First-principles data

We ran SevenNet-0 (machine-learned potential) on Hf3GeO8 in Pmmm and found that its formation energy per atom is -3.0 eV per atom.

When La<sub>2</sub>AsTe in C2/m is calculated with DFT-r2SCAN, the lattice parameter a is 6.351 Å, the cell length b is 6.345 Å, the c lattice constant is 6.347 Å, the ρ is 6.237 g/cm^3, the average nearest-neighbor distance ⟨d<sub>NN</sub>⟩ is 3.172 Å and the avg. distance from As to its 6 NNs is 3.174 Å.

When TaNb<sub>3</sub>C<sub>2</sub>As<sub>2</sub> in P3m1 is calculated with DFT-r2SCAN, the atomic volume is 14 Å^3/atom.

We ran DFT-HSE06 on Sr2OsH6 in Fm-3m and found that its formation energy per atom is -0.7 eV per atom.

When Zn<sub>5</sub>SnSi in P4/mmm is calculated with DFT-HSE06, the atomic volume is 18 Å^3/atom.

We ran DFT-PBEsol on Zr<sub>2</sub>BC in Amm2 and found that its bulk elastic modulus is 198 GPa.

When Hf<sub>3</sub>TaO in Pm-3m is calculated with MACE-MPA-0 (machine-learned potential), the longitudinal acoustic velocity (polycrystalline average) is 4.427 km/s, the speed of sound (shear waves, polycrystal) is 2.012 km/s and the Debye temperature Θ<sub>D</sub> from the average sound velocity is 262.0 K.

We ran DFT (LDA) on LiCu<sub>3</sub> in Pm-3m and found that its formation energy per atom is 0.0 eV per atom.

When SrAg2Ga2 in I4/mmm is calculated with PET-MAD-S 1.6 (machine-learned potential) (remark: doubtful: it relaxed to a cell whose proportions differ from the given one's by over 8%), the atomic volume is 22 Å^3/atom.

We ran rev-vdW-DF2 on Sr<sub>2</sub>SCl<sub>2</sub> in P-3m1 and found that its c<sub>33</sub> is 20.01 GPa, its c<sub>44</sub> is 22.94 GPa and its Poisson's ratio ν<sub>H</sub> in the Hill approximation is 0.284.

When unstrained In2O3 (cubic, Ia-3) is measured, the band gap is 2.8 eV. We ran optB86b-vdW on In<sub>2</sub>O<sub>3</sub> in C2/m (-3% uniaxial strain along [100]) and found that its calculated direct gap E<sub>g</sub>,dir is 0.820 eV.

When InGa3P4 in P3m1 is calculated with PET-OMat-S (machine-learned potential), the frequency of the lowest Γ-point optical mode (negative values denote imaginary frequencies) is 50.93 cm^-1.

When BaBi<sub>2</sub>S<sub>6</sub> in P-31m is calculated with DFT-HSE06, the formation energy per atom is -0.3 eV per atom.

When Mg<sub>2</sub>SiO<sub>4</sub> in Fd-3m (+2% biaxial strain in the (110) plane) is calculated with SCAN+rVV10, the ΔE vs. the undeformed cell is 9.396 meV/atom and the average in-plane stress (tensile positive) is 8.215 GPa.

We ran GW (G0W0@HSE06) on half-Heusler TiPtGe in F-43m and found that its calculated band-gap energy is 1.4 eV.

When CsLi2AsBr6 in R-3 is calculated with r²SCAN0, the calculated direct gap E<sub>g</sub>,dir is 4.848 eV.